rev-vdW-DF2 predicts that the band of the O-H stretch of hydrogen-bonded OH bonded to Si (the higher in wavenumber of 2 such; one mode per cell) at the reacting site before the step O-H* + SiMe2(NMe2)2 → O-SiMe(NMe2)2* + CH4 on amorphous SiO2 surface with 4.1 OH groups per nm² (simulation cell of 1.5 nm²) (remark: such values missed their lab check in r2SCAN+rVV10; one small patch, and a learned potential made the glass) has a harmonic wavenumber of 3445 cm-1.
r2SCAN+rVV10 gives a gain peak (mostly the umbrella of CH3 bonded to Si; the higher in wavenumber of 2 such) in the infrared difference spectrum (after less before, reacting groups only, field normal to the surface, 20 cm-1 line width) of the step O-H* + SiMe3(NMe2) → O-SiMe3* + HNMe2 on hydroxyl-terminated bixbyite In2O3(111) with 3.4 bridging OH groups per square nanometer (simulation cell of 1.8 nm²) (remark: such values missed their lab check in r2SCAN+rVV10; noisy force constants; the product may have lower forms) a harmonic wavenumber of 1269 cm-1.